Calculations on the gas-phase reaction Zr(OMe)4(NH2Me) → Zr(OMe)4 + MeNH2 with a collision-limit estimate on CCSD(T)//PBE0-D3(BJ) (remark: not checked against measurements) yield a log10 of the upper-bound first-order rate constant (s⁻¹) in the high-pressure limit at 200 °C of 9.9, a log10 of the upper-bound first-order rate constant (s⁻¹) in the high-pressure limit at 300 °C of 11.2 and a log10 of the upper-bound first-order rate constant (s⁻¹) in the high-pressure limit at 400 °C of 12.0. Calculations on a Ga atom (neighbours O at 1.81, 1.83 and 1.85 Å; nearest metal Zn at 2.80 Å; 1.88 Å from the defect) with the most spin in its sphere at an O vacancy (charge +1; the missing O was bonded to 1 Ga and 2 Zn; nearest metals Zn at 1.8 Å, Ga at 1.9 Å, Zn at 2.3 Å, Zn at 3.5 Å and Zn at 3.6 Å) in amorphous InGaZnO_x (In/Ga/Zn molar ratio 1/1/4) with HSE06 on r²SCAN geometries (remark: not checked against measurements; a learned potential made the glass; this method's Ga and In couplings were 30 to 70% too small in two measured radicals; the isotropic part lacks core polarization; this form is never the stable one in HSE06) yield a ⁶⁹Ga isotropic hyperfine coupling constant of 997 MHz, a smallest-magnitude principal value of the ⁶⁹Ga hyperfine tensor of 936 MHz, a principal ⁶⁹Ga HFCC (middle in magnitude) of 938 MHz and a ⁶⁹Ga hyperfine principal value (largest in magnitude) of 1117 MHz.